Q: What does r2SCAN on HSE06 geometries give for a Ga-on-As antisite neighboring a Ga-on-As antisite (GaAs–GaAs) in gallium monoarsenide (charge 0, spin 1, about Cs symmetry, nucleus: As with 4 Ga at 2.45 to 2.47 Å, 3.91 Å from the atom with the most spin) (remark: the ground state is unsure)?
A: The ⁷⁵As nuclear quadrupole coupling constant is 17.7 MHz and the spin density integrated over the atom's Voronoi cell is 0.114 electrons.